DFT results

- GaSe in C2/m: r2SCAN+rVV10 elastic constant (C11) 35.6 GPa, elastic constant (C12) 21.0 GPa, elastic constant (C13) 15.9 GPa, elastic constant (C22) 102 GPa, elastic constant (C23) 12.6 GPa, elastic constant (C33) 76.2 GPa
- NiErGe₂ in #63: r2SCAN elastic constant (C11) 153 GPa, elastic constant (C12) 85.1 GPa, elastic constant (C13) 74.0 GPa, elastic constant (C22) 174 GPa, elastic constant (C23) 118 GPa, elastic constant (C33) 152 GPa
- C24H38Si2 in P-1: r2SCAN+rVV10 elastic constant (C11) 21.7 GPa, elastic constant (C12) 5.3 GPa, elastic constant (C13) 6.4 GPa, elastic constant (C22) 22.3 GPa, elastic constant (C23) 9.9 GPa, elastic constant (C33) 16.6 GPa
- Ir₂Rh₆Ni in #2: r2SCAN elastic constant (C44) 101 GPa, elastic constant (C55) 96.5 GPa, elastic constant (C66) 152 GPa, elastic constant (C14) 0.7 GPa, elastic constant (C15) 10.5 GPa, elastic constant (C16) -0.5 GPa
- Y3NiSi3 in C2/m: r2SCAN elastic constant (C11) 184 GPa, elastic constant (C12) 60.2 GPa, elastic constant (C13) 38.5 GPa, elastic constant (C22) 190 GPa, elastic constant (C23) 64.4 GPa, elastic constant (C33) 191 GPa
- C₂₄H₄₆Cl₂P₂Pd in #2: r2SCAN+rVV10 elastic constant (C11) 16.8 GPa, elastic constant (C12) 7.9 GPa, elastic constant (C13) 10.0 GPa, elastic constant (C22) 24.5 GPa, elastic constant (C23) 10.8 GPa, elastic constant (C33) 17.4 GPa
- WV₂Nb₂ in #63: r2SCAN elastic constant (C44) 72.3 GPa, elastic constant (C55) 63.0 GPa, elastic constant (C66) 39.3 GPa
- AuNiFe₂N in #123: r2SCAN elastic constant (C11) 296 GPa, elastic constant (C12) 121 GPa, elastic constant (C13) 137 GPa, elastic constant (C33) 331 GPa, elastic constant (C44) 75.5 GPa, elastic constant (C66) 74.3 GPa
- Pt₉Cr₂V in #123: r2SCAN elastic constant (C11) 351 GPa, elastic constant (C12) 192 GPa, elastic constant (C13) 191 GPa, elastic constant (C33) 350 GPa, elastic constant (C44) 114 GPa, elastic constant (C66) 123 GPa
- Cu₂Eu₂CaO₆ in #15: r2SCAN elastic constant (C11) 237 GPa, elastic constant (C12) 111 GPa, elastic constant (C13) 54.1 GPa, elastic constant (C22) 245 GPa, elastic constant (C23) 58.2 GPa, elastic constant (C33) 165 GPa
- GaIn₂Ag in #38: r2SCAN elastic constant (C11) 62.5 GPa, elastic constant (C12) 39.1 GPa, elastic constant (C13) 51.5 GPa, elastic constant (C22) 59.1 GPa, elastic constant (C23) 55.8 GPa, elastic constant (C33) 83.0 GPa
- In₃Mg₃Y₂ in #47: r2SCAN elastic constant (C11) 93.1 GPa, elastic constant (C12) 24.7 GPa, elastic constant (C13) 49.7 GPa, elastic constant (C22) 95.4 GPa, elastic constant (C23) 35.9 GPa, elastic constant (C33) 88.1 GPa